Computed values

## tetragonal Ba2TaS2Se2 (space group I4/mmm, #139), (1 0 0) slab, 11.9 Å thin film
r2SCAN+rVV10 results
electronic DOS in a window of about ±0.2 eV centered on the Fermi energy: 0.416 states/eV per atom

## tetragonal Pt4Au (space group I4/m, #87)
HISS results
electronic DOS in a window of about ±0.2 eV centered on the Fermi energy: 0.687 states/eV per atom

## tetragonal Y2Pd2Au (space group P4/mbm, #127), (1 0 0) slab, 3.7 Å thin film
N12-SX results
remark: doubtful
electronic DOS in a window of about ±0.2 eV centered on the Fermi energy: 0.675 states/eV per atom

## RuRh2NiAl4 (space group P4mm), (110) surface, 10.5 Å film
DFT-PBEsol results
electronic DOS in a window of about ±0.2 eV centered on the Fermi energy: 0.408 states/eV per atom